hydroxylated monoclinic ZrO2(-111), with 4.5 bridging OH per nm², surface Zr atom (bonded to 7 O, and to O of the adsorbate; 1.2 Å below the adsorbate-free surface's top heavy atom) beside intact adsorbed tricarbonyl(1,3-cyclohexadiene)ruthenium, coverage 0.75 per nm² / r2SCAN+rVV10 / shortest Zr-O bond distance 2.09 Å / largest bond length d(Zr–O) 2.43 Å / length of the Zr-O bond to the adsorbed species 2.69 Å